Computed values

LiBa<sub>4</sub>Bi<sub>3</sub>O<sub>12</sub> in Im-3m, no. 229, uniaxially strained by +2% along [111], zero transverse strain | DFT-PBEsol | strain energy per atom 2.912 meV per atom | σ (uniaxial, tension positive) 3.159 GPa
Co<sub>4</sub>Pd in I4/mmm, no. 139, (100) in-plane biaxial strain of +1.5% | PET-OMat-S (machine-learned potential) | strain energy per atom 5.470 meV per atom | half-trace of the in-plane stress tensor (compression negative) 4.867 GPa
W<sub>2</sub>Co<sub>2</sub>NiRh in C2, no. 5, (001) in-plane biaxial strain of -0.8% | PET-OMAD-S (machine-learned potential) | strain energy per atom 2.661 meV per atom | half-trace of the in-plane stress tensor (compression negative) -4.302 GPa
In<sub>2</sub>Ga<sub>2</sub>P<sub>3</sub>Sb in Cm, no. 8, +3% biaxial strain parallel to (010), zero out-of-plane strain | MACE-MPA-0 (machine-learned potential) | strain energy per atom 18.59 meV per atom | half-trace of the in-plane stress tensor (compression negative) 3.579 GPa